monoclinic HfO2, P-for-Hf substitution (P_{Hf}), charge 0, spin 1/2, about C1 symmetry, nucleus: O with 1 P at 1.57 Å and 2 Hf at 2.21 to 2.29 Å, 1.57 Å from the atom with the most spin; PBEsol on HSE06 geometries (remark: this charge is never the stable one); isotropic ¹⁷O hyperfine coupling a: -43.8 MHz; axial ¹⁷O hyperfine coupling b (A∥ = a + 2b): -13.8 MHz; quadrupole coupling eQVzz/h of ¹⁷O: -5.54 MHz; net spin on the atom (in its Voronoi cell): 0.080 electrons
quartz (SiO2) in P3221, Se-for-O substitution (Se_{O}), charge +1, spin 1/2, about C1 symmetry, nucleus: O with 2 Si at 1.62 Å, 2.88 Å from the atom with the most spin; r²SCAN on HSE06 geometries (remark: in a test radical the isotropic part was over 25% off the all-electron value); isotropic ¹⁷O hyperfine coupling a: -13.7 MHz; axial ¹⁷O hyperfine coupling b (A∥ = a + 2b): -4.87 MHz